Simulation summary

compound	system	theory	remark	quadrupole coupling C_Q of ¹⁷O [MHz]	field-gradient asymmetry η
non-crystalline InGaZnO4 formed by cooling at 270 kelvin per picosecond	O atom (bonded to 2 In and 1 Zn; 3.25 Å from the defect) at interstitial H (charge +1; as a hydroxyl; nearest metals Ga at 2.5 Å, In at 2.7 Å, Zn at 3.0 Å, In at 3.2 Å and Ga at 3.6 Å)	r2SCAN	such values missed their lab check; a learned potential made the glass	5.61	0.41